First-principles data

| formula | symmetry | case | method | volume [Å³ per atom] |
|---|---|---|---|---|
| Ca2S6SnZr | P2_1/c | biaxial ε∥ = +1.6%, (001) plane | PET-OMat-S (machine-learned potential) | 23.1 |
| RuGaCl6 | R-3 | - | r²SCAN+D3(BJ) | 20.4 |